First-principles data

| formula | functional | reacting In-Cl bond length in reactant 1 [Å] | Mayer bond order of the first reactant's reacting indium–chlorine bond | Hirshfeld atomic charge on indium in reactant 1 [e] | bond distance d(Si–H) (reactant 2, reacting bond) [Å] | Si–H Mayer bond order in the second reactant (reacting bond) | charge on the silicon centre in the second reactant by Hirshfeld partitioning [e] |
|---|---|---|---|---|---|---|---|
| metathesis reaction InCl3 + SiH(CH3)3 → InHCl2 + SiCl(CH3)3 in the gas phase | ωB97X-D3(BJ) | 2.28 | 1.06 | 0.67 | 1.49 | 0.94 | 0.36 |